Relaxed structures from a DFT study of the etch step (*O)3Si(SH) + HCl(g) → (*O)3SiCl + H2S(g) (HCl replacing SH) on α-cristobalite SiO2(101) with 4.9 single silanols per nm²

They can include metastable forms, forms that only their symmetry keeps from distorting, and reference structures, such as a clean host or a free molecule. Many lattices were held, and may come from another functional. Learned potentials proposed many of the starting structures, and made any amorphous part.

A slab (1 Cl, 17 H, 63 O, 1 S and 32 Si atoms), relaxed in r2SCAN+rVV10 with the first 40 atoms held:
114
Lattice="12.8567 0 0 -2.0524 12.6918 0 0 0 25" pbc="T T F"
H 7.08 2.814 6
H 3.353 5.987 6
H -0.375 9.16 6
H 8.755 12.333 6
H 1.73 0.184 6.474
H 10.859 3.357 6.474
H 7.132 6.53 6.474
H 3.405 9.703 6.474
O 5.86 1.102 7.332
O 2.133 4.275 7.332
O 11.262 7.448 7.332
O 7.535 10.621 7.332
Si 6.589 2.542 7.355
Si 2.862 5.715 7.355
Si -0.866 8.888 7.355
Si 8.264 12.061 7.355
Si 2.254 0.295 7.843
O 9.267 0.518 7.774
Si 11.383 3.467 7.843
O 5.539 3.691 7.774
Si 7.656 6.64 7.843
O 1.812 6.864 7.774
Si 3.929 9.813 7.843
O 10.941 10.037 7.774
O 0 2.816 7.898
O 9.129 5.989 7.898
O 5.402 9.162 7.898
O 1.675 12.335 7.898
Si 5.232 0.017 8.345
O 2.383 1.84 8.29
Si 1.505 3.19 8.345
O 11.512 5.013 8.29
Si 10.634 6.363 8.345
O 7.785 8.186 8.29
Si 6.907 9.536 8.345
O 4.058 11.358 8.29
O 7.806 2.577 8.414
O 4.078 5.75 8.414
O 0.351 8.923 8.414
O 9.481 12.096 8.414
Si 9.105 1.718 8.849
Si 1.648 8.066 8.849
Si 10.783 11.241 8.843
O 10.406 2.675 8.865
Si 5.377 4.891 8.853
O 6.68 5.849 8.867
O 2.957 9.016 8.867
O -0.772 12.195 8.866
O 5.285 0.668 9.817
O 1.526 3.838 9.823
O 10.645 6.986 9.836
O 6.934 10.149 9.845
O 8.914 1.105 10.33
O 5.179 4.312 10.349
O 1.414 7.502 10.341
O 10.602 10.65 10.334
O 1.88 11.623 11.221
Si 4.658 0.377 11.269
O 0.117 2.166 11.254
Si 0.898 3.583 11.287
O 9.238 5.326 11.312
Si 10.044 6.727 11.31
O 5.542 8.455 11.284
Si 6.318 9.874 11.309
O 3.599 1.538 11.628
O -0.113 4.781 11.665
O 9.029 7.934 11.69
O 5.296 11.064 11.701
Si 9.459 1.31 11.841
Si 1.981 7.663 11.847
Si -1.687 10.881 11.831
Si 5.693 4.457 11.878
O 3.443 6.986 11.936
O 10.924 0.662 12.025
O -0.227 10.229 12.021
O 7.172 3.836 12.052
O 9.591 2.876 12.193
O -1.561 12.441 12.203
Si 12.448 1.088 12.349
O 5.811 6.013 12.321
Si 4.951 7.381 12.345
O 2.153 9.217 12.268
Si 1.311 10.595 12.344
O 5.841 0.421 12.374
O 2.091 3.573 12.378
Si 8.711 4.215 12.373
O 11.228 6.763 12.404
O 7.494 9.887 12.428
O 8.425 0.549 12.828
Si 3.379 2.678 12.762
O 4.671 3.653 12.839
Si -0.303 5.919 12.811
Si 8.87 9.126 12.763
O 10.134 10.119 12.819
Si 5.097 12.251 12.788
O 0.973 6.908 12.851
O 12.539 1.697 13.845
O 5.037 8.085 13.809
O 1.438 11.295 13.808
O 8.978 4.729 13.886
H 0.555 1.913 14.197
O 3.042 1.973 14.186
H 2.316 11.243 14.227
H 3.268 1.038 14.276
O -0.461 5.298 14.293
O 8.745 8.522 14.297
H 4.942 10.156 14.32
H 8.292 5.181 14.395
H 11.599 4.786 14.469
H 5.382 7.554 14.541
S 4.721 11.43 14.714
H 9.55 8.604 14.821
H 7.794 7.496 15.051
Cl 7.076 6.585 15.73
